formula	symmetry	theory	result
Tl2Y2PaS6	C2/m	r2SCAN+rVV10	closest Pa–S contact distance 2.73 Å; closest Y–S contact distance 2.74 Å; closest Tl–S contact distance 3.22 Å
LiPbYS3	C2/m, monoclinic	DFT (r2SCAN)	closest Li–S contact distance 2.54 Å; closest Y–S contact distance 2.71 Å; closest Pb–S contact distance 2.94 Å
Pd5In6	Immm, orthorhombic	DFT (r2SCAN)	closest Pd–In contact distance 2.77 Å
La2IrAl3	R-3m, rhombohedral	DFT (r2SCAN)	closest Ir–Al contact distance 2.80 Å; closest La–Al contact distance 3.26 Å
Ba2RhPd	P21/m, monoclinic	DFT (r2SCAN)	closest Rh–Pd contact distance 2.59 Å; closest Ba–Rh contact distance 2.94 Å
Y5Zn2Bi	I4/mcm, tetragonal	DFT (r2SCAN)	closest Y–Zn contact distance 3.01 Å; closest Y–Bi contact distance 3.24 Å
RbCaPbF7	Cmcm, orthorhombic	DFT (r2SCAN)	closest Pb–F contact distance 2.08 Å; closest Ca–F contact distance 2.24 Å; closest Rb–F contact distance 2.98 Å
Mg5Zn	Cm	DFT (r2SCAN)	closest Mg–Zn contact distance 2.90 Å; dNN(Mg–Mg) 2.97 Å
Sc6Co2Pt	Immm, orthorhombic	DFT (r2SCAN)	dNN(Co–Co) 2.12 Å; closest Sc–Co contact distance 2.54 Å; closest Sc–Pt contact distance 2.79 Å
CsLiTlCl3	P21/m, monoclinic	r2SCAN+rVV10	closest Li–Cl contact distance 2.30 Å; closest Tl–Cl contact distance 2.95 Å; closest Cs–Cl contact distance 3.38 Å
indium oxybromide (InOBr)	Pmmn, orthorhombic	r2SCAN+rVV10	closest In–O contact distance 2.13 Å; closest In–Br contact distance 2.67 Å
Tb2CBrCl	P3m1, trigonal	r2SCAN+rVV10	closest Tb–C contact distance 2.54 Å; closest Tb–Cl contact distance 2.76 Å; closest Tb–Br contact distance 2.90 Å
Sr2RhPd4Sn3	P-4m2, tetragonal	DFT (r2SCAN)	closest Pd–Sn contact distance 2.64 Å; closest Rh–Pd contact distance 2.71 Å; closest Sr–Pd contact distance 3.30 Å
Ta6NbIr	Cmmm, orthorhombic	DFT (r2SCAN)	dNN(Ta–Ta) 2.81 Å; closest Ta–Ir contact distance 2.82 Å; closest Ta–Nb contact distance 2.82 Å
YWFe6Co5	Imm2, orthorhombic	DFT (r2SCAN)	dNN(Co–Co) 2.32 Å; dNN(Fe–Fe) 2.35 Å; closest W–Co contact distance 2.39 Å; closest Fe–Co contact distance 2.40 Å; closest Y–Co contact distance 2.89 Å
NaCeNiS3	Cmcm, orthorhombic	DFT (r2SCAN)	closest Ni–S contact distance 2.27 Å; closest Ce–S contact distance 2.74 Å; closest Na–S contact distance 3.01 Å
In3ZrF7	P1	r2SCAN+rVV10	closest Zr–F contact distance 2.00 Å; closest In–F contact distance 2.23 Å
Ba3PbCl8	I4/mmm, tetragonal	r2SCAN+rVV10	closest Pb–Cl contact distance 3.05 Å; closest Ba–Cl contact distance 3.14 Å
Mn9Co4Ga11	Cm, monoclinic	DFT (r2SCAN)	closest Co–Ga contact distance 2.38 Å; closest Mn–Co contact distance 2.52 Å; dNN(Mn–Mn) 2.62 Å; closest Mn–Ga contact distance 2.65 Å
La4NS3	Cmmm, orthorhombic	DFT (r2SCAN)	closest La–N contact distance 2.68 Å; closest La–S contact distance 2.88 Å
VRuB3	Cmcm, orthorhombic	DFT (r2SCAN)	dNN(B–B) 1.71 Å; closest Ru–B contact distance 2.16 Å; closest V–B contact distance 2.33 Å
NaIn2I3	Immm, orthorhombic	r2SCAN+rVV10	closest Na–I contact distance 3.19 Å; closest In–I contact distance 3.39 Å
NiPd12Cu6	R-3, rhombohedral	DFT (r2SCAN)	closest Pd–Cu contact distance 2.66 Å; dNN(Pd–Pd) 2.66 Å; closest Ni–Pd contact distance 2.69 Å
Hf3CBi	Cmcm, orthorhombic	DFT (r2SCAN)	closest Hf–C contact distance 2.27 Å; closest Hf–Bi contact distance 2.99 Å